formula & case & theory & remark & isotropic ²⁹Si hyperfine coupling a [MHz] & axial ²⁹Si hyperfine coupling b (A∥ = a + 2b) [MHz] \\
\hline
c-Si & Si interstitial adjacent to a substitutional Ge dopant, charge -1, spin 1/2, about Cs symmetry, nucleus: Si with 4 Si at 2.34 to 2.36 Å, 5.05 Å from the atom with the most spin, mean of 2 alike & r²SCAN on HSE06 geometries & probably depends on the cell's size; sensitive to the k-mesh; the isotropic part lacks core polarization & -39.5 & -0.42 \\